| Crystal | Case | Functional | Remark | ΔE vs. bulk rutile (P42/mnm) [meV per cation] | Bulk energy difference ΔE (parent crystal minus P42/mnm rutile) [meV per cation] |
|---|---|---|---|---|---|
| unsupported 3-cation-layer slab model of the brookite TiO2 (010) surface | indices based on a 9.2 × 5.4 × 5.1 Å unit cell, bare surfaces | one-shot HSE06 on r2SCAN+rVV10 orbitals and geometries | not checked against measurements; these methods wrongly put other TiO2 phases below rutile | 385.3 | -42.7 |